Calculated properties

crystal & symmetry & functional & result \\
\hline
monoclinic C5H4NBr3 & #12 & r2SCAN+rVV10 & b-axis hole effective mass 0.85 m₀; hole effective mass along [100] 2.2 m₀; out-of-plane hole effective mass (⊥ ab) 7.4 m₀ \\
monoclinic KBeGaAs2 & #12 & r2SCAN & b-axis hole effective mass 0.19 m₀; m* of holes at 2° from the a-axis 2.5 m₀; effective mass of holes at 2° to the ab-plane normal 23 m₀ \\
monoclinic WO2F & #15 & r2SCAN+U & b-axis hole effective mass 0.42 m₀; hole effective mass along c 0.42 m₀; hole effective mass along a* 28 m₀ \\
triclinic C13H13F3N2O4S & #2 & r2SCAN+rVV10 & hole effective mass along a* 7.4 m₀; effective mass of holes at 3° to the b-axis 8.5 m₀ \\
monoclinic GaIrCl6 & #5 & r2SCAN+rVV10 & m* of holes at 11° from the a-axis 1.9 m₀; effective mass of holes at 11° to the ab-plane normal 2.8 m₀; b-axis hole effective mass 2.9 m₀ \\
orthorhombic Ba2BePuS5 & #36 & r2SCAN+rVV10 & b-axis hole effective mass 1.1 m₀; hole effective mass along [100] 6.1 m₀; hole effective mass along c 6.4 m₀ \\
rhombohedral LaAgSe2 & #166 & r2SCAN+rVV10 & hole effective mass in the ab plane 0.59 m₀; hole effective mass along c 0.57 m₀ \\
NaBi3O2(AsO4)2 & P1 & r2SCAN & effective mass of holes in a direction inclined at 10° to [1−11] 1.1 m₀; effective mass of holes in a direction inclined at 4° to [1−1−1] 1.8 m₀; m* of holes at 16° from the a-axis 9.9 m₀ \\
orthorhombic Ca7CoN6 & #60 & r2SCAN & hole effective mass along c 3.5 m₀; hole effective mass along [100] 26 m₀ \\
monoclinic VIBr & #11 & r2SCAN+U+rVV10 & b-axis hole effective mass 3.9 m₀ \\
Er2Cu(SO4)2(TeO3)2 & P-1 & r2SCAN & effective mass of holes in a direction inclined at 2° to [10−1] 28 m₀ \\
rhombohedral calcium cyanamide (CaCN2) & #166 & r2SCAN & hole effective mass in the ab plane 1.7 m₀; hole effective mass along c 0.60 m₀ \\